PBEsol run on CaO7Si2Zr (C2), B_Si defect, 1 of 6 replaced finished: substitutional energy = 4.07 eV
r2SCAN run on Heusler GeLiNi2 finished: average DOS within approximately ±0.4 eV of the Fermi level = 0.578 states/eV per atom